{"compound": "Hf3C2Si", "space_group": "P6_3/mmc", "system": "neutral vacancy on the hafnium sublattice (6-fold site), supercell size: 36 atoms, reference: pure elements", "method": "r2SCAN meta-GGA", "formation energy [eV]": 7.43}
{"compound": "Ga8TeSe3S4", "space_group": "Pm", "system": "neutral Ga-on-Se antisite (site 2 of 3), 32-atom cell, from the pure elements", "method": "r2SCAN+D3(BJ)", "formation energy [eV]": 3.29}
{"compound": "Hf2SnS4Se2", "space_group": "Cm", "system": "neutral vacancy on the hafnium sublattice (site 1 of 2), supercell size: 27 atoms, reference: pure elements", "method": "r2SCAN+D3(BJ)", "formation energy [eV]": 8.27}
{"compound": "Ac2NOCl", "space_group": "P3m1", "system": "neutral nitrogen self-interstitial, supercell size: 30 atoms, reference: pure elements", "method": "GAM", "remark": "doubtful: it includes the strain energy of another functional's geometry", "formation energy [eV]": 1.76}
{"compound": "La2PbCl2", "space_group": "P-3m1", "system": "neutral chlorine self-interstitial, supercell size: 30 atoms, reference: pure elements", "method": "MACE-MPA-0+D3(BJ) (machine-learned potential)", "formation energy [eV]": -2.54}
{"compound": "Ti2MoSi2", "space_group": "P4/mbm", "system": "neutral vacancy on the molybdenum sublattice, supercell size: 40 atoms, reference: pure elements", "method": "OFR2", "remark": "doubtful: it includes the strain energy of another functional's geometry", "formation energy [eV]": 2.80}
{"compound": "TiNbAlN", "space_group": "P-6m2", "system": "neutral titanium self-interstitial, supercell size: 32 atoms, reference: pure elements", "method": "HSE06 hybrid DFT", "remark": "doubtful: it includes the strain energy of another functional's geometry", "formation energy [eV]": 3.90}
{"compound": "Mg2GeO4", "space_group": "Fddd", "system": "neutral vacancy on the magnesium sublattice, supercell size: 28 atoms, reference: pure elements", "method": "PBEsol+D3(BJ)", "remark": "doubtful: it includes the strain energy of another functional's geometry", "formation energy [eV]": 8.99}
{"compound": "NaNiF3", "space_group": "Cmcm", "system": "neutral F vacancy (site 2 of 2), 30-atom cell, from the pure elements", "method": "HSE06 hybrid DFT", "remark": "not the ground state; doubtful: it includes the strain energy of another functional's geometry", "formation energy [eV]": 5.11}
{"compound": "Ti4MoSi3", "space_group": "Cmmm", "system": "neutral Ti vacancy, 32-atom cell, from the pure elements", "method": "r2SCAN+D3(BJ)", "formation energy [eV]": 1.83}
{"compound": "Pd9AuSn2", "space_group": "P4/mmm", "system": "neutral vacancy on the palladium sublattice (site 1 of 4), supercell size: 24 atoms, reference: pure elements", "method": "r2SCAN+D3(BJ)-ATM", "formation energy [eV]": 1.27}
{"compound": "Ti5NbC2N4", "space_group": "P3m1", "system": "neutral vacancy on the titanium sublattice (site 4 of 5), supercell size: 48 atoms, reference: pure elements", "method": "DFT (PBEsol)", "formation energy [eV]": 4.18}
{"compound": "MgMnHfSe4", "space_group": "Imma", "system": "neutral vacancy on the hafnium sublattice, supercell size: 28 atoms, reference: pure elements", "method": "DFT (PBEsol)", "formation energy [eV]": 4.77}
{"compound": "ordered Sn0.5GeSi1.5N4", "space_group": "Imm2", "system": "neutral vacancy on the nitrogen sublattice (next to 1 Ge and 3 Si), supercell size: 28 atoms, reference: pure elements", "method": "N12", "remark": "doubtful: it includes the strain energy of another functional's geometry", "formation energy [eV]": 3.78}
{"compound": "Sc2WBiO8", "space_group": "Cmmm", "system": "neutral bismuth-on-scandium antisite, supercell size: 24 atoms, reference: pure elements", "method": "HSE06 hybrid DFT", "remark": "doubtful: it includes the strain energy of another functional's geometry", "formation energy [eV]": 7.01}
{"compound": "FeAlO4", "space_group": "I4_1md", "system": "neutral iron-on-aluminum antisite, supercell size: 36 atoms, reference: pure elements", "method": "r2SCAN meta-GGA", "remark": "not the ground state", "formation energy [eV]": 4.18}